Simulation summary

## amorphous SiOCN with 11 at.% H (Si<sub>40</sub>O<sub>40</sub>N<sub>18</sub>C<sub>10</sub>H<sub>14</sub> model), one triplet O2 molecule, at one cell's lowest site, centred 2.95 Å from the nearest atom of the undisturbed glass, closest contact O to H 2.54 Å
rev-vdW-DF2 on r²SCAN+rVV10 geometries results
remark: not checked against measurements; the glass is a bond-switching model; the search can miss sites where the gas takes an electron or reacts
insertion energy (from the gas phase, negative when bound): -0.28 eV

## amorphous Si<sub>4</sub>O<sub>5</sub>N<sub>2</sub> network, one NO molecule, at one cell's lowest site, centred 2.94 Å from the nearest atom of the undisturbed glass, closest contact N to O 2.77 Å
rev-vdW-DF2 on r²SCAN+rVV10 geometries results
remark: not checked against measurements; a learned potential made the glass; the search can miss sites where the gas takes an electron or reacts
insertion energy (from the gas phase, negative when bound): -0.31 eV

## an extra Bi atom in organosilicate glass (SiCOH) with two methyl groups to three Si, charge -1, Fermi level at mid-gap, mean over cells' lowest sites
HSE06 on r²SCAN geometries results
remark: not checked against measurements; the glass is a bond-switching model
solution energy relative to a free Bi atom: 2.19 eV

## intermetallic RuTi (Pm-3m), Cu<sub>Ru</sub> center
RPBE on r²SCAN geometries results
remark: not checked against measurements
Cu impurity formation energy, referenced to bulk Cu and bulk Ru: 1.56 eV

## TiAl3 (I4/mmm), In on Al's site, the lowest of the inequivalent sites, rich limits set by the pure elements or spontaneous vacancies, ignoring other compounds
DFT (r2SCAN) results
remark: not checked against measurements
E<sub>sol</sub>(In), Ti-rich, μ_In = E<sub>bulk</sub>(In): 0.16 eV
E<sub>sol</sub>(In), Al-rich, μ_In = E<sub>bulk</sub>(In): 0.74 eV

## titanium nitride (Ti<sub>2</sub>N) (P4<sub>2</sub>/mnm), one H atom captured by the N monovacancy, H next to 6 Ti, including the vacancy's formation, H taken from H2 gas, removed N referred to the pure element
DFT (r2SCAN) results
remark: not checked against measurements
dissolution energy neglecting zero-point vibrations: 3.66 eV
dissolution energy including zero-point vibrational energy: 3.69 eV

## tantalum silicide (TaSi<sub>2</sub>) (P6<sub>2</sub>22), Ru<sub>Si</sub> center, rich limits set by the pure elements or spontaneous vacancies, ignoring other compounds
RPBE on r²SCAN geometries results
remark: not checked against measurements
E<sub>sol</sub>(Ru), Ta-rich, μ_Ru = E<sub>bulk</sub>(Ru): 0.63 eV
E<sub>sol</sub>(Ru), Si-rich, μ_Ru = E<sub>bulk</sub>(Ru): 1.30 eV

## TaN (P-6m2), Co on Ta's site, rich limits set by the pure elements or spontaneous vacancies, ignoring other compounds
PBEsol on r²SCAN geometries results
remark: not checked against measurements
E<sub>sol</sub>(Co), Ta-rich, μ_Co = E<sub>bulk</sub>(Co): 3.48 eV
E<sub>sol</sub>(Co), N-rich, μ_Co = E<sub>bulk</sub>(Co): 0.81 eV

## interstitial Ru in H-free amorphous SiOC at 9% C, charge +2, Fermi level at mid-gap, mean over cells' lowest sites
DFT (r2SCAN) results
remark: not checked against measurements; the glass is a bond-switching model
E<sub>sol</sub> vs. bulk Ru: 6.02 eV
solution energy relative to a free Ru atom: -0.25 eV

## tantalum carbide (Ta<sub>2</sub>C) (P-3m1), Co<sub>Ta</sub> center
RPBE on r²SCAN geometries results
remark: not checked against measurements
Co impurity formation energy, referenced to bulk Co and bulk Ta: 2.51 eV

## an extra Zn atom in organosilicate glass (SiCOH) with two methyl groups to three Si, charge 0, mean over cells' lowest sites
DFT (r2SCAN) results
remark: not checked against measurements; the glass is a bond-switching model
E<sub>sol</sub> vs. bulk Zn: 1.42 eV
solution energy relative to a free Zn atom: -0.06 eV

## one extra Mo atom in organosilicate glass (SiCOH) with a 1:1 methyl:Si ratio, charge 0, mean over cells' lowest sites
HSE06 on r²SCAN geometries results
remark: not checked against measurements; the glass is a bond-switching model
solution energy relative to a free Mo atom: -0.67 eV

## Mo2N (I41/amd), W on Mo's site
PBEsol on r²SCAN geometries results
remark: not checked against measurements; the host's order may not be its lowest; the perfect host can distort, which makes this less sure; may not be converged with the cell's size
W impurity formation energy, referenced to bulk W and bulk Mo: -0.05 eV

## nickel silicide (Ni<sub>3</sub>Si) (Pm-3m), B<sub>i</sub> center, most stable site, B next to 6 Ni, B taken from α-rhombohedral B
PBEsol on rescaled r²SCAN geometries results
remark: not checked against measurements
dissolution energy neglecting zero-point vibrations: 0.80 eV

## excess Ru atom in a SiC:H dielectric with 42% H, charge -1, Fermi level at mid-gap, mean over cells' lowest sites
DD-PBE0 on r²SCAN geometries results
remark: not checked against measurements; the glass is a bond-switching model
solution energy relative to a free Ru atom: -3.78 eV

## SiN:H (amorphous, H content 20 at.%, model Si<sub>44</sub>N<sub>62</sub>H<sub>26</sub>), one Ne atom, at one cell's lowest site, centred 2.27 Å from the nearest atom of the undisturbed glass, closest contact Ne to H 2.31 Å
r²SCAN on r²SCAN+rVV10 geometries results
remark: not checked against measurements; the glass is a bond-switching model
insertion energy (from the gas phase, negative when bound): 0.05 eV